DFT results

Fr3LaSb2O6 [No. 164] by HSE06 -> calculated band gap Eg 4.0 eV
BaPtZnGe2 [No. 119] by r2SCAN -> calculated band gap Eg 0.0 eV
BeSiAsP [No. 9] by GW (G0W0@r2SCAN) -> calculated band gap Eg 2.0 eV
KSr2GaO4 [No. 63] by HSE06 -> calculated band gap Eg 3.9 eV